crystal  case  method  remark  result
dimerized Si(100)-(2×1) with one terminal Si-F bond per dimer atom  etch step (*Si)2CF2 + HF(g) → (*Si)CHF2 + *SiF (HF breaking the C-Si back bond; once the site has reacted with 1 F2; C in place of the reacting Si atom), 1.18 nm² cell  HSE06-D3(BJ)//r²SCAN+rVV10 with a CCSD(T) cluster correction  not checked against measurements  adsorption energy ΔE_ads of the unreacted species (more negative = more strongly bound) -0.23 eV; ΔE (separated reactants → product) -1.17 eV
hydroxylated (101) face of α-cristobalite (SiO2) bearing 4.9 Q³ silanols per nm²  etch step (*O)3SiF + PF3(g) → (*O)2SiF2 + *OPF2 (PF3 breaking the Si-O back bond), 1.63 nm² cell  HSE06-D3(BJ)//r²SCAN+rVV10 with a CCSD(T) cluster correction  not checked against measurements  adsorption energy ΔE_ads of the unreacted species (more negative = more strongly bound) -0.29 eV; ΔE (separated reactants → product) 0.53 eV
H-covered Si0.5Ge0.5(100) surface (2×1, 1 H on each dimer atom)  etch step (*Si)2(*SiH)Ge(OH) + H2O(g) → (*Si)2Ge(OH)2 + *SiH2 (H2O breaking the Ge-Si dimer bond), at the Ge that starts bonded to O at 1.81, Si at 2.40, Si at 2.42 and Si at 2.46 Å, whose 2.46 Å bond breaks, 1.22 nm² cell  r²SCAN+rVV10  not checked against measurements; one random arrangement of the alloy  adsorption energy ΔE_ads of the unreacted species (more negative = more strongly bound) -0.52 eV; ΔE (separated reactants → product) -0.37 eV
bare Ge(100), with buckled dimers (p(2×2))  etch step SF4(g) → F (on 1 Ge) + SF3 (on 1 Ge) (SF4 breaking its S-F bond), 1.28 nm² cell  HSE06-D3(BJ)//r²SCAN+rVV10  not checked against measurements  adsorption energy ΔE_ads of the unreacted species (more negative = more strongly bound) -0.42 eV; ΔE (separated reactants → product) -2.63 eV
H-covered 4H-SiC(000-1)  reaction NH3(g) + H* → NH2* + H2(g) (exchange with a surface group; the two bonds swap partners) at a surface C atom, 0.98 nm² cell  r²SCAN+rVV10  not checked against measurements  E_ads of the unreacted molecule (negative = bound) -0.13 eV; ΔE_rxn from the separated reactants to the separated products 1.24 eV; pre-desorption reaction energy, from separated reactants to adsorbed products 1.20 eV; desorption energy of the gas-phase product 0.04 eV
β-Si3N4(0001), surface coverage 6.0 NH2 nm⁻² and 6.0 NH nm⁻²  reaction N-H* + Hf(NEtMe)4 → N-Hf(NEtMe)3* + HNEtMe (first ligand exchange), 1.50 nm² cell  rev-vdW-DF2//r²SCAN+rVV10  not checked against measurements  E_ads of the unreacted molecule (negative = bound) -0.83 eV; ΔE_rxn from the separated reactants to the separated products -0.45 eV; ΔE_rxn from the separated reactants to the separated products, at the most favourable site found -0.52 eV; pre-desorption reaction energy, from separated reactants to adsorbed products -0.20 eV
HfF4(100)  ligand transfer F* + HCl → Cl* + HF, which hands Cl to a top Hf atom (originally bonded to 6 F), 1.52 nm² cell  HSE06-D3(BJ)//r²SCAN+rVV10  not checked against measurements  adsorption energy E_ads prior to reaction, with negative values for exothermic adsorption -0.60 eV; ΔE_rxn (separated reactants → separated products) 0.15 eV; energy of the adsorbed product state with respect to the separated reactants -0.24 eV; desorption energy of the volatile product 0.38 eV
clean AlN(10-10)  reaction NH3(g) → NH2* + H* (dissociative adsorption; NH2 goes to the Al atom and H to the N atom) at two top atoms that surface each other across a trough (bare Al and bare N), 1.23 nm² cell  ωB97M-V//r²SCAN+rVV10  not checked against measurements  E_ads of the unreacted molecule (negative = bound) -1.89 eV; reaction energy ΔE, separated reactants → product -2.06 eV